DFT results

| Compound | Space group | System | Functional | Result |
|---|---|---|---|---|
| CdAsP | C2 | - | SCAN+rVV10 | near-Fermi-level density of states (DOS, window half-width ≈ 0.2 eV) 0.273 states/eV per atom |
| Cs2NaMnH6 | P-3m1 | -3% biaxial strain in the (0001) plane | PBEsol | length of lattice vector a 5.990 Å; unit-cell parameter c 5.589 Å; D_calc 3.345 g/cm³; avg. NN distance rNN 1.999 Å; min. Cs–1NN distance 3.022 Å; maximum first-shell Cs–neighbour separation r_max 3.029 Å |
| TeSO₄ | C2/c | - | SevenNet-l3i5+D3(BJ) (machine-learned potential) | atomic volume 20 Å3/atom |
| BaMoAsO₆ | P3̄1m | - | r2SCAN | atomic volume 14 Å3/atom |